DFT results

Calculations on cubic Li$_3$YN$_2$ (space group Ia$\bar{3}$) with DFT-HSE06 yield a volume of 11.8 Å³ per atom.
With DFT-r2SCAN, we obtain for monoclinic Ti$_8$TaW$_{11}$N$_{20}$ (space group Pm) a volume of 9.9 Å³ per atom.
With DFT-r2SCAN, we obtain for BaW28Al6Ge2B32 (space group Cmmm) a volume of 11.2 Å³ per atom.
Calculations on monoclinic Cu$_{16}$Ta$_3$Nb$_{12}$WO$_{48}$ (space group C2) with DFT-r2SCAN yield a volume of 13.8 Å³ per atom.
With r²SCAN+rVV10, we obtain for NaCaSn3GeAs4 (space group Pm) a volume of 24.6 Å³ per atom.
With r²SCANh, we obtain for Ca23PbW7PoO48 (space group P-1) a volume of 13.0 Å³ per atom.
Calculations on RaAg2SiS4 (space group I-42m) with DFT-HSE06 yield a volume of 23.9 Å³ per atom.
With revTPSS, we obtain for PtCu (space group P63/mmc) a volume of 13.4 Å³ per atom.
With r²SCAN+rVV10, we obtain for tetragonal Na$_4$Ag$_2$MnCl$_8$ (space group P4/nmm) a volume of 22.4 Å³ per atom.
Calculations on Zr2ON2 (space group C2/m) with DFT-r2SCAN yield a volume of 12.2 Å³ per atom.
With DFT-r2SCAN, we obtain for rhombohedral Hf$_2$SiSe$_2$ (space group R$\bar{3}$m) a volume of 23.2 Å³ per atom.
With DFT-PBEsol, we obtain for cubic Li$_2$NiGa (space group F$\bar{4}$3m) a volume of 12.2 Å³ per atom.
With r²SCAN+rVV10, we obtain for tetragonal CuMg$_2$GaTe$_4$ (space group I$\bar{4}$2m) a volume of 30.1 Å³ per atom.
With r²SCAN+rVV10, we obtain for monoclinic CsRbPdGe$_2$ (space group C2) a volume of 31.4 Å³ per atom.
With DFT-HSE06, we obtain for Mg6GeO8 (space group Cmcm) a volume of 9.7 Å³ per atom.
Calculations on orthorhombic RbDy$_2$CuS$_4$ (space group Cmcm) with r²SCAN+rVV10 yield a volume of 22.9 Å³ per atom.
Calculations on hexagonal CoTa$_3$S$_6$ (space group P6$_3$22) with DFT-r2SCAN yield a volume of 17.4 Å³ per atom.
Calculations on triclinic Ba$_3$CaSn$_2$RuO$_{10}$ (space group P$\bar{1}$) with DFT-r2SCAN yield a volume of 14.2 Å³ per atom.
With DFT-r2SCAN, we obtain for monoclinic KGe$_3$Si$_2$ (space group C2/m) a volume of 21.8 Å³ per atom.
With DFT-HSE06, we obtain for monoclinic Na$_2$NiGa$_6$Al$_{20}$O$_{41}$ (space group C2/m) a volume of 9.8 Å³ per atom.
Calculations on Pb6Zr5Se16 (space group C2/m) with rev-vdW-DF2 yield a volume of 27.3 Å³ per atom.
Calculations on orthorhombic TmAuS$_2$ (space group Pnma) with DFT-r2SCAN yield a volume of 23.0 Å³ per atom.
Calculations on orthorhombic Ca$_3$GaO (space group Imma) with DFT-r2SCAN yield a volume of 21.7 Å³ per atom.
With SCAN, we obtain for cubic Hg$_2$Pt$_2$O$_7$ (space group Fd$\bar{3}$m) a volume of 11.9 Å³ per atom.